Computed values

1. Li2Fe3TeO8 [P6_3mc, no. 186], under biaxial strain of +0.75% in the (0001) plane: PBE strain normal to the (0001) plane -0.481 %
2. MoSeS [P-3m1], +3.6% biaxial strain in the (0001) plane: PBE+D3(BJ) strain normal to the (0001) plane -1.294 %
3. zinc sulfide (ZnS) [P6_3mc, no. 186], under biaxial strain of +4.5% in the (0001) plane: PBEsol strain normal to the (0001) plane -2.719 %
4. SnPtS3Se [P3m1, no. 156], under biaxial strain of -0.8% in the (0001) plane: PBE+D3(BJ) strain normal to the (0001) plane 0.855 %
5. β-gallium(II) sulfide [P6_3/mmc, no. 194], under biaxial strain of +0.8% in the (0001) plane: PBE+D3(BJ) strain normal to the (0001) plane -0.482 %
6. MnFe2 [P-3m1, no. 164], under biaxial strain of -3% in the (0001) plane: LDA strain normal to the (0001) plane 1.633 %
7. ilmenite TiFeO3 [R-3], +3% biaxial strain in the (0001) plane: PBE strain normal to the (0001) plane -3.034 %
8. TaMoS2Se2 [P-6m2], +1.2% biaxial strain in the (0001) plane: PBE+D3(BJ) strain normal to the (0001) plane -0.358 %
9. WNb2C3 [P-3m1, no. 164], under biaxial strain of -2% in the (0001) plane: PBE strain normal to the (0001) plane 1.749 %
10. NbWSe2Te2 [P3m1, no. 156], under biaxial strain of -2% in the (0001) plane: PBE+D3(BJ) strain normal to the (0001) plane 1.010 %
11. Ag2Li2Ta3NbO12 [R3], +1.6% biaxial strain in the (0001) plane: PBEsol strain normal to the (0001) plane -1.207 %
12. MgTi4O8 [R-3m, no. 166], under biaxial strain of +0.8% in the (0001) plane: r²SCAN strain normal to the (0001) plane -0.572 %